First-principles data

CuAuSe3S [P21/m] by r2SCAN => mean electron mass 0.39 electron masses